Ba16GdSc15O40 (space group P1), (10-1) surface; r²SCAN; surface energy: 0.89 J/m²
LuBa$_2$HO$_3$ (space group P4/nmm), (001) facet; r²SCAN+rVV10; surface energy: 0.36 J/m²
CuSn2As3 (space group Cc), (13-1) surface; r²SCAN+rVV10; surface energy: 0.76 J/m²
Au$_6$HfY (space group P4mm), (112) facet; r²SCAN; surface energy: 1.20 J/m²
CuRbSi$_2$ (space group Fd$\bar{3}$m), (511) facet; r²SCAN; surface energy: 0.53 J/m²
CdHgAgTe$_3$ (space group C2/m), (11$\bar{8}$) facet; r²SCAN; surface energy: 0.16 J/m²
Cd$_6$Ag$_8$Pt$_3$Ba$_2$ (space group R$\bar{3}$m), (02$\bar{2}$1) facet; r²SCAN; surface energy: 0.82 J/m²
TaReO6 (space group R3), (10-11) surface; r²SCAN; surface energy: 0.92 J/m²